PBEsol predicts that CsKF<sub>2</sub> (R-3m) (at 2 GPa) has an atomic volume of 21.1 Å3/atom.
TPSS predicts that TaMoCo6 (P4/mmm) has a magnetic moment of 0.25 Bohr magnetons per atom.
r²SCAN predicts that LaRu<sub>2</sub>Cd<sub>2</sub>B (P4/mmm) (+3% biaxial strain parallel to (001)) has an atomic volume of 19.0 Å3/atom.
PBEsol predicts that BaC<sub>2</sub> (I4/mmm) (at the lattice parameters of CaC<sub>2</sub>) (remark: doubtful) has a density of states N(E) averaged over approximately E<sub>F</sub> ± 0.2 eV of 0.368 states/eV per atom.